Simulation summary

| Compound | Space group | Theory | Result |
|---|---|---|---|
| Au₃Pd₅Ni₄ | P4/mmm, tetragonal | DFT (r2SCAN) | ΔH_f -0.03 eV atom⁻¹ |
| BaGa2GeTe5 | I4/mmm | DFT (r2SCAN) | crystal density 5.53 g/cm^3; energy relative to competing phases 330 meV/atom; cohesive energy of the solid 2.97 eV atom⁻¹; DOS at E_F 0.34 per eV per atom |
| CoTaS4 | Cm | r²SCAN+rVV10 | ΔH_f -0.82 eV atom⁻¹ |
| Ta₂TiScB₈ | Pmmm, orthorhombic | DFT (r2SCAN) | crystal density 8.25 g/cm^3; energy relative to competing phases 4 meV/atom; cohesive energy of the solid 7.13 eV atom⁻¹; DOS at E_F 0.19 per eV per atom |
| thallium hexachlorostannate | Fm3̄m, cubic | DFT (r2SCAN) | ΔH_f -1.25 eV atom⁻¹ |
| WVSiO₅ | C2/c, monoclinic | hybrid DFT (HSE06) | magnetic moment 0.12 μB per atom |
| Sr-gehlenite (Al₂Sr₂SiO₇) | P4̄2₁m, tetragonal | DFT (r2SCAN) | crystal density 3.81 g/cm^3; energy relative to competing phases 31 meV/atom; cohesive energy of the solid 6.24 eV atom⁻¹ |
| PbPdNd₂ | P2₁/c, monoclinic | DFT (r2SCAN) | ΔH_f -0.78 eV atom⁻¹ |